Computed values

Co2InZr2 (#127), (110) slab; r²SCAN; surface formation energy 1.87 J/m^2
TiReB3 (Cmcm); a learned potential, on a structure that the potential relaxed and DFT didn't; volume after relaxation with a machine-learning interatomic potential instead of DFT 9.07 Å3/atom; E_f (MLIP energy and geometry, not DFT-relaxed) -0.656 eV/atom; ML-potential decomposition energy (negative if stable, structure relaxed by the potential and not by DFT) 102 meV/atom
As2Ba2Be2Mn2Te3 (#119); HSE; computed minimum direct band gap 1.25 eV; computed E_g (with SOC) 1.11 eV
BiSbSe4 (C2/m); r2SCAN+rVV10; enthalpy of formation -0.27 eV/atom
AsCsMn (#129); HSE; computed minimum direct band gap 1.63 eV
GeNi9 (#83); GGA-PBEsol; net magnetization 0.32 Bohr magnetons per atom
MnNi10V4 (#71); r²SCAN; ρ_calc 8.42 g/cc; E_hull (compound itself excluded from the hull) 32 meV/atom; cohesive energy E_c 4.77 eV/atom; DOS at the Fermi level 0.75 per eV per atom
Li4GeS4 (Pnma), ion: Li, by: vacancy, directions: 1; a search for hops corrected in HSE06 (with a learned potential, which alone relaxed some or all structures); activation energy for lithium migration by the vacancy mechanism along the most favourable path, calculated with HSE06 0.21 eV
IrRuSn6 (#194); r²SCAN; enthalpy of formation 0.03 eV/atom
Au6Cu3Ge3P5Si (#7), no spin; r2SCAN+rVV10; ρ_calc 8.92 g/cc; cohesive energy E_c 3.94 eV/atom; DOS at the Fermi level 0.128 per eV per atom
MoN4Ti3 (#221); r2SCAN+DMFT at 600 K with a fixed double counting, paramagnetic; E_g (DMFT, paramagnetic) 0.0 eV; DMFT quasiparticle mass enhancement m*/m_b 1.23; DMFT electronic specific heat coefficient per formula unit 12.9 mJ/(mol K²); highest DMFT-calculated instantaneous local moment along the quantization axis 1.69 Bohr magnetons; max. long-lived local moment m_z (DMFT, PM phase) 0.28 Bohr magnetons
Fe5N (#10); r²SCAN; mean atomic volume 11.1 Å3/atom
BiF2MoNNi2O4 (#8); r2SCAN+rVV10; enthalpy of formation -1.47 eV/atom
Al2O7V2 (#15); HSE; mean atomic volume 11.4 Å3/atom
Co2Ni6Si2V (#71); GGA-PBEsol; shear elastic modulus 94 GPa; tensile modulus 248 GPa
TiIrF5 (C2/c); r2SCAN+U; maximum local magnetic moment 0.70 Bohr magnetons; saturation magnetisation μ_0M_s 0.00 T; energy change from FM to the most stable non-FM ordering -13 meV per magnetic atom
MnFeVO5 (Cmc21); r2SCAN+U; enthalpy of formation -2.08 eV/atom
Bi3O15PaTh4 (#160), (0001) slab; r²SCAN; surface formation energy 0.77 J/m^2
BaLaNbO5 (#14); r²SCAN; ρ_calc 6.50 g/cc; E_hull (compound itself excluded from the hull) 43 meV/atom; cohesive energy E_c 6.65 eV/atom
FeMgO4Si (#62); PBEsol+DMFT at 600 K; spectral weight on magnetic ions normalised to the total at the poorer edge of the DMFT energy gap, assigned 0 if there is no gap or a broad band sets it 0.00 %
Ag4PtSe3 (#15); r2SCAN+rVV10; enthalpy of formation -0.17 eV/atom
B6BaO (#123), (001) slab; r²SCAN; surface formation energy 1.52 J/m^2
Cu3Ni2Pd4 (#139), double counting: fixed, bands: r2scan, kelvin: 600; r2SCAN+DMFT at 600 K with a fixed double counting; spectral weight on magnetic ions normalised to the total at the poorer edge of the DMFT energy gap, assigned 0 if there is no gap or a broad band sets it 0.00 %
Cs2PbSn (C2/c); r2SCAN+rVV10; mean atomic volume 48.0 Å3/atom
O2Si (#148); r2SCAN+rVV10; bulk modulus K 11 GPa; vs experiment: O2Si (amorphous, fused quartz): bulk modulus 36.9 GPa (293 K)
As5CuSn3 (#2), no spin; r2SCAN+rVV10; enthalpy of formation -0.03 eV/atom
MnN5Y4 (#12); r2SCAN+U; enthalpy of formation -1.62 eV/atom
CMo (#38); r²SCAN; shear elastic modulus 252.3 GPa; tensile modulus 616 GPa
CoI7TiY (#147); r2SCAN+U+rVV10; computed energy band gap 0.89 eV
NiO7P2Sr (#14); r2SCAN+U (remark: the magnetic order is undecided); maximum local magnetic moment 1.71 Bohr magnetons; saturation magnetisation μ_0M_s 0.00 T; energy change from FM to the most stable non-FM ordering -1 meV per magnetic atom
HO10V4 (#39); HSE; enthalpy of formation -2.24 eV/atom
double perovskite Ba2LiO6Re; r²SCAN; bulk modulus K 94 GPa